HSE06+rVV10 on r²SCAN+rVV10 geometries predicts that In/1H-MoS2 free-standing monolayer with a four-S vacancy cluster made of two adjacent empty columns (one In atom) (initial adsorption site, periodic layer of 77 atoms per supercell) has a highest occupied molecular orbital (HOMO) energy with respect to the vacuum on the atom's side of the sheet of -5.86 eV and a LUMO level, with the atom-side vacuum level as zero of -4.68 eV.

r²SCAN+rVV10 predicts that one Na atom on free-standing pristine monolayer h-BN, at 6% biaxial tension (where it lands, in a periodic sheet of 72 atoms) has a highest occupied molecular orbital (HOMO) energy with respect to the vacuum on the atom's side of the sheet of -3.08 eV and a LUMO level, with the atom-side vacuum level as zero of -1.90 eV.

r²SCAN+rVV10 gives one magnesium atom on free-standing monolayer 1H-WSe2 with oxygen in place of one selenium of the upper face (at the site where it settles coming from above, 81 atoms per repeat unit of the sheet) a highest occupied molecular orbital (HOMO) energy with respect to the vacuum on the atom's side of the sheet of -4.38 eV and a LUMO level, with the atom-side vacuum level as zero of -3.72 eV.

r²SCAN+rVV10 predicts that one Li atom on unsupported monolayer h-BN with a four-atom pore (one N and its three neighbours missing) (initial adsorption site, periodic layer of 68 atoms per supercell) has a highest occupied molecular orbital (HOMO) energy with respect to the vacuum on the atom's side of the sheet of -6.07 eV and a LUMO level, with the atom-side vacuum level as zero of -5.10 eV.

HSE06+rVV10 on r²SCAN+rVV10 geometries predicts that lone Y adatom on a suspended 1H-MoS2 sheet, one layer thick, with a 21.8° tilt boundary of pentagons and heptagons with Mo-Mo bonds (initial adsorption site, periodic layer of 120 atoms per supercell) (remark: the cell has a second, opposite boundary) has a highest occupied molecular orbital (HOMO) energy with respect to the vacuum on the atom's side of the sheet of -5.38 eV and a LUMO level, with the atom-side vacuum level as zero of -4.65 eV.

HSE06+rVV10 on r²SCAN+rVV10 geometries gives one Rh atom on free-standing monolayer 1T-HfSe2 with two Se vacancies, one in each face and as close as they can be (where it lands, in a periodic sheet of 46 atoms) (remark: the spin state depends on the k-mesh) a highest occupied molecular orbital (HOMO) energy with respect to the vacuum on the atom's side of the sheet of -4.96 eV and a LUMO level, with the atom-side vacuum level as zero of -4.62 eV.

HSE06+rVV10 on r²SCAN+rVV10 geometries gives single In atom on a suspended 1T-PtSe2 monolayer containing a single Pt vacancy (at the site where it settles coming from above, 47 atoms per repeat unit of the sheet) a highest occupied molecular orbital (HOMO) energy with respect to the vacuum on the atom's side of the sheet of -5.09 eV and a LUMO level, with the atom-side vacuum level as zero of -4.22 eV.

r²SCAN+rVV10 predicts that lone nickel adatom on suspended monolayer 1H-WS2 with a tungsten monovacancy (initial adsorption site, periodic layer of 80 atoms per supercell) has a highest occupied molecular orbital (HOMO) energy with respect to the vacuum on the atom's side of the sheet of -5.46 eV and a LUMO level, with the atom-side vacuum level as zero of -4.90 eV.

r²SCAN+rVV10 gives one Ag atom on free-standing monolayer h-BN with a single N vacancy (where it lands from above, in a periodic sheet of 71 atoms) a highest occupied molecular orbital (HOMO) energy with respect to the vacuum on the atom's side of the sheet of -4.53 eV and a LUMO level, with the atom-side vacuum level as zero of -2.20 eV.

HSE06+rVV10 on r²SCAN+rVV10 geometries gives lone lead adatom on suspended monolayer 1H-MoS2 with a molybdenum monovacancy (initial adsorption site, periodic layer of 80 atoms per supercell) a highest occupied molecular orbital (HOMO) energy with respect to the vacuum on the atom's side of the sheet of -5.60 eV and a LUMO level, with the atom-side vacuum level as zero of -4.78 eV.

HSE06+rVV10 on r²SCAN+rVV10 geometries gives Li adatom on a free-standing 1T-ZrS2 monolayer with a nearest-neighbour S divacancy across the layer, one vacancy in the top and one in the bottom face (initial adsorption site, periodic layer of 46 atoms per supercell) (remark: the spin state depends on the k-mesh) a highest occupied molecular orbital (HOMO) energy with respect to the vacuum on the atom's side of the sheet of -4.81 eV and a LUMO level, with the atom-side vacuum level as zero of -4.46 eV.

HSE06+rVV10 on r²SCAN+rVV10 geometries predicts that one Al atom on free-standing monolayer h-BN with a six-atom hole (one ring) (initial adsorption site, periodic layer of 66 atoms per supercell) has a highest occupied molecular orbital (HOMO) energy with respect to the vacuum on the atom's side of the sheet of -5.81 eV and a LUMO level, with the atom-side vacuum level as zero of -3.99 eV.

r²SCAN+rVV10 gives free-standing monolayer 1H-MoS2 with one S vacancy in the upper face (80-atom supercell of the sheet) a highest filled level relative to the vacuum (upper face) of -6.08 eV and a lowest empty level relative to the vacuum (upper face) of -4.83 eV.

r²SCAN+rVV10 gives lone potassium adatom on suspended monolayer 1H-WS2 with one W and three of its coordinating S atoms missing, cut from the upper surface (at the site where it settles coming from above, 77 atoms per repeat unit of the sheet) a highest occupied molecular orbital (HOMO) energy with respect to the vacuum on the atom's side of the sheet of -4.53 eV and a LUMO level, with the atom-side vacuum level as zero of -4.19 eV.

HSE06+rVV10 on r²SCAN+rVV10 geometries predicts that pristine monolayer hexagonal BN (h-BN), free-standing, with a single lead atom on it (initial adsorption site, periodic layer of 72 atoms per supercell) has a highest occupied molecular orbital (HOMO) energy with respect to the vacuum on the atom's side of the sheet of -4.13 eV and a LUMO level, with the atom-side vacuum level as zero of -2.31 eV.

r²SCAN+rVV10 predicts that lone sodium adatom on suspended monolayer 1H-MoS2 with a molybdenum monovacancy (initial adsorption site, periodic layer of 80 atoms per supercell) has a highest occupied molecular orbital (HOMO) energy with respect to the vacuum on the atom's side of the sheet of -5.03 eV and a LUMO level, with the atom-side vacuum level as zero of -4.72 eV.

HSE06+rVV10 on r²SCAN+rVV10 geometries predicts that one Ir atom on free-standing monolayer h-BN with a four-atom hole (one N and its three neighbours) (where it lands, in a periodic sheet of 68 atoms) has a highest occupied molecular orbital (HOMO) energy with respect to the vacuum on the atom's side of the sheet of -6.48 eV and a LUMO level, with the atom-side vacuum level as zero of -5.26 eV.

HSE06+rVV10 on r²SCAN+rVV10 geometries predicts that single Mo atom on freestanding InSe monolayer with one Se vacancy in the top Se layer (at the site where it settles coming from above, 63 atoms per repeat unit of the sheet) has a highest occupied molecular orbital (HOMO) energy with respect to the vacuum on the atom's side of the sheet of -5.65 eV and a LUMO level, with the atom-side vacuum level as zero of -4.29 eV.

r²SCAN+rVV10 gives one Ti adatom on freestanding perfect h-BN monolayer with the in-plane lattice expanded by 2% biaxially (initial adsorption site, periodic layer of 72 atoms per supercell) a highest occupied molecular orbital (HOMO) energy with respect to the vacuum on the atom's side of the sheet of -3.29 eV and a LUMO level, with the atom-side vacuum level as zero of -1.88 eV.

r²SCAN+rVV10 predicts that single Ta atom on suspended single-layer 1H-MoSe2 with one V_Se in the top face (at the site where it settles coming from above, 80 atoms per repeat unit of the sheet) has a highest occupied molecular orbital (HOMO) energy with respect to the vacuum on the atom's side of the sheet of -4.28 eV and a LUMO level, with the atom-side vacuum level as zero of -3.86 eV.

HSE06+rVV10 on r²SCAN+rVV10 geometries gives one Ru atom on suspended single-layer h-BN with a double vacancy (initial adsorption site, periodic layer of 70 atoms per supercell) a highest occupied molecular orbital (HOMO) energy with respect to the vacuum on the atom's side of the sheet of -5.59 eV and a LUMO level, with the atom-side vacuum level as zero of -3.01 eV.

r²SCAN+rVV10 gives single Mo atom on suspended single-layer 1H-MoSe2 with one V_Se in the top face (at the site where it settles coming from above, 80 atoms per repeat unit of the sheet) a highest occupied molecular orbital (HOMO) energy with respect to the vacuum on the atom's side of the sheet of -5.01 eV and a LUMO level, with the atom-side vacuum level as zero of -4.40 eV.

r²SCAN+rVV10 gives free-standing monolayer 1H-MoSe2 with one Mo vacancy (80-atom supercell of the sheet) a highest occupied level relative to vacuum of -5.33 eV and a lowest unoccupied level relative to vacuum of -4.96 eV.

HSE06+rVV10 on r²SCAN+rVV10 geometries gives one indium atom on a suspended hexagonal BN single layer with one boron monovacancy (initial adsorption site, periodic layer of 71 atoms per supercell) a highest occupied molecular orbital (HOMO) energy with respect to the vacuum on the atom's side of the sheet of -6.07 eV and a LUMO level, with the atom-side vacuum level as zero of -3.31 eV.

HSE06+rVV10 on r²SCAN+rVV10 geometries predicts that one Ca atom on free-standing monolayer h-BN with a six-atom hole (one ring) whose 6 rim atoms each carry one H (where it lands, in a periodic sheet of 72 atoms) has a highest occupied molecular orbital (HOMO) energy with respect to the vacuum on the atom's side of the sheet of -3.59 eV and a LUMO level, with the atom-side vacuum level as zero of -1.87 eV.

r²SCAN+rVV10 predicts that lone Re adatom on a suspended 1H-MoS2 sheet, one layer thick, with a 21.8° tilt boundary of pentagons and heptagons with Mo-Mo bonds (initial adsorption site, periodic layer of 120 atoms per supercell) (remark: the cell has a second, opposite boundary) has a highest occupied molecular orbital (HOMO) energy with respect to the vacuum on the atom's side of the sheet of -5.41 eV and a LUMO level, with the atom-side vacuum level as zero of -5.18 eV.

HSE06+rVV10 on r²SCAN+rVV10 geometries gives Sn/1H-MoSe2 free-standing monolayer with a four-Se vacancy cluster made of two adjacent empty columns (one Sn atom) (initial adsorption site, periodic layer of 77 atoms per supercell) a highest occupied molecular orbital (HOMO) energy with respect to the vacuum on the atom's side of the sheet of -5.65 eV and a LUMO level, with the atom-side vacuum level as zero of -4.47 eV.

HSE06+rVV10 on r²SCAN+rVV10 geometries gives one Cs atom on free-standing monolayer 1H-MoS2 with O in place of one S of the upper face (where it lands from above, in a periodic sheet of 81 atoms) (remark: the spin state depends on the k-mesh) a highest occupied molecular orbital (HOMO) energy with respect to the vacuum on the atom's side of the sheet of -3.70 eV and a LUMO level, with the atom-side vacuum level as zero of -3.41 eV.

HSE06+rVV10 on r²SCAN+rVV10 geometries predicts that one Cr atom on defect-free freestanding single-layer 1H-MoS2 (initial adsorption site, periodic layer of 81 atoms per supercell) has a highest occupied molecular orbital (HOMO) energy with respect to the vacuum on the atom's side of the sheet of -4.35 eV and a LUMO level, with the atom-side vacuum level as zero of -3.94 eV.

r²SCAN+rVV10 gives one Au atom on suspended single-layer 1H-WSe2 with two vertically aligned Se vacancies, one per face (initial adsorption site, periodic layer of 79 atoms per supercell) a highest occupied molecular orbital (HOMO) energy with respect to the vacuum on the atom's side of the sheet of -4.44 eV and a LUMO level, with the atom-side vacuum level as zero of -4.00 eV.

HSE06+rVV10 on r²SCAN+rVV10 geometries predicts that one Cu atom on free-standing monolayer 1H-MoS2 with a 21.8° tilt boundary of pentagons and heptagons, with Mo-Mo bonds (where it lands, in a periodic sheet of 120 atoms) (remark: the cell has a second, opposite boundary) has a highest occupied molecular orbital (HOMO) energy with respect to the vacuum on the atom's side of the sheet of -5.72 eV and a LUMO level, with the atom-side vacuum level as zero of -5.12 eV.

r²SCAN+rVV10 predicts that one Pt atom on a free-standing pristine HfS2 monolayer with the octahedral 1T structure (initial adsorption site, periodic layer of 48 atoms per supercell) has a highest occupied molecular orbital (HOMO) energy with respect to the vacuum on the atom's side of the sheet of -6.24 eV and a LUMO level, with the atom-side vacuum level as zero of -4.99 eV.